At the GGA-PBEsol level, the band of the Si-N stretch of NH2 bonded to Hf and Si (one mode per cell) at the reacting site after the step N-H* + HfCl4 → N-HfCl3* + HCl on Si(100)-(2×1), with one NH2 and one H on each dimer, and every NH2 on the same side of the row (1.2 nm² cell) (remark: not checked against measurements; the product may have lower forms) shows an IIR per cell (E ⊥ surface) of 14 km/mol.
According to r²SCAN+rVV10, Lu-doped tetragonal (P42/nmc) Hf0.5Zr0.5O2 with Lu on 6.25% of cation sites and compensating vacancies on 1.56% of O sites (in-plane lattice fixed to the polar phase's (001) plane at +2% biaxial strain, most stable orientation of this phase, one Hf15Zr15Lu2O63 special quasirandom structure) (remark: the tetragonal cell is distorted, and is tetragonal only on average) has a V per cation of 35.10 Å3 and an average in-plane normal stress, (σ1 + σ2)/2, tension positive of 0.0 GPa.
At the scalar-relativistic PBE0 level, a neutral Cr atom interacting with a neutral Tc atom in vacuum (ΔE = E_pair − ΣE_atom, lowest electronic state identified) (remark: not checked against measurements) shows an E_int at R = 0.6 Å of 955.7 eV, an E_int at R = 0.7 Å of 524.8 eV, an E_int at R = 0.8 Å of 289.7 eV, an E_int at R = 0.9 Å of 164.3 eV, an E_int at R = 1 Å of 94.84 eV and an E_int at R = 1.1 Å of 54.64 eV.
At the LAK + Landauer transport level, Cl at the Σ3 (111)[1-10] STGB in bcc Mo (on Mo sites, solute coverage 2.91 atoms/nm²) (remark: the same calculation in r2SCAN missed its lab check on pure metals' clean boundaries; the solute changed the boundary's structure; may not be converged) shows a solute contribution to the specific grain boundary resistance of 0.248 fΩ m², an AR of 1.06 fΩ m², a ⟨R⟩, average electron reflection probability of 55.1 % and a Landauer G/A of 0.5220 ×10¹⁵ S/m².
According to r²SCAN, an O atom (bonded to 2 In and 1 Ga at 1.82 to 2.21 Å) in amorphous In-Ga-Zn oxide (In:Ga:Zn = 3:1:1) (defect-free, quenched sample 4) (remark: such values missed their lab check; a learned potential made the glass; the sign means little, as η is near 1) has a ¹⁷O C_Q of -2.85 MHz and a ηQ of 0.99.
According to r²SCAN with HSE06 band edges + a polaron self-interaction correction, a Ti_Ga center in gallium nitride (remark: such peaks were too low in GaN; this method missed its lab check on levels) has a peak emission energy Eem for hole capture at charge 0 (if radiative) of 2.37 eV.
At the GGA-PBEsol level, Sb diffusion along the Σ5(310)[001] STGB in fcc Cu (remark: the same calculation in r2SCAN missed its lab check) shows a ΔE_sub of Sb relative to the most stable Sb state there of 0.00 eV, a relative energy of the substitutional Sb–vacancy pair on Cu sites, referenced to the most stable Sb state there of 0.29 eV and an energy difference between the Sb interstitial or interstitialcy and the most stable state of Sb there of 0.28 eV.
At the LAK on r²SCAN geometries level, a Ga atom (bonded to 5 O at 1.86 to 2.27 Å) in amorphous InGaZnO4 (quenched structure 8, no defects) (remark: such values missed their lab check; a learned potential made the glass) shows a ⁷¹Ga C_Q of -19.5 MHz.